- a-HfO2 with F coverage of 6.7 nm⁻², F atom (bonded to W; one of 3 alike) of intact adsorbed WF6, coverage 0.84 per nm²: PBEsol ΔSCF on r²SCAN+rVV10 geometries (remark: not checked against measurements; one small patch, and a learned potential made the glass; the surface is metastable, as it has a lower form; a bond of the surface opens) F 1s binding energy shift relative to F bonded to W in gas-phase WF6 -2.54 eV